Q: What does a fit to the RPA's screening (on r²SCAN's bands) give for Zn8In3Ga5O20 (R3m, no. 160)?
A: The screening wavenumber is 1.41 Å⁻¹.

Q: What does a fit to the RPA's screening (on r²SCAN's bands) give for Ba4BiAuGa6Se10S6 (Pm, no. 6)?
A: The screening wavenumber is 1.16 Å⁻¹.

Q: What does a fit to the RPA's screening (on r²SCAN's bands) give for BaLuHO2 (P3221, no. 154)?
A: The screening wavenumber is 1.36 Å⁻¹.

Q: What does a fit to the RPA's screening (on r²SCAN's bands) give for La3Bi5O8I4Br4 (Cmm2, no. 35)?
A: The screening wavenumber is 1.26 Å⁻¹.

Q: What does a fit to the RPA's screening (on r²SCAN's bands) give for LiSrAs (P63/mmc)?
A: The screening wavenumber is 1.17 Å⁻¹.

Task: estimate the a fit to the RPA's screening (on r²SCAN's bands) result for Ca3CdZnAs2S2 (R-3m, no. 166).
Answer: screening wavenumber 1.24 Å⁻¹

Task: estimate the a fit to the RPA's screening (on r²SCAN's bands) result for Cd3ZnO4 (R32, no. 155).
Answer: screening wavenumber 1.19 Å⁻¹

Q: What does a fit to the RPA's screening (on r²SCAN's bands) give for MgZn3Se4 (P-43m)?
A: The screening wavenumber is 1.20 Å⁻¹.

Q: What does a fit to the RPA's screening (on r²SCAN's bands) give for NaGaSe2 (I-42d, no. 122)?
A: The screening wavenumber is 1.12 Å⁻¹.

Q: What does a fit to the RPA's screening (on r²SCAN's bands) give for orthorhombic ZnSiN2?
A: The screening wavenumber is 1.45 Å⁻¹.

Task: estimate the a fit to the RPA's screening (on r²SCAN's bands) result for PKU-5 (Al4B6O15).
Answer: screening wavenumber 1.44 Å⁻¹

Q: What does a fit to the RPA's screening (on r²SCAN's bands) give for KAg2SbS4 (I-42m)?
A: The screening wavenumber is 1.22 Å⁻¹.